First-principles data

Pd2Ni3GeSi3 (Amm2), [010]–[100] shear strain: +3.6% by hybrid DFT (HSE06) -> computed band gap 0.0 eV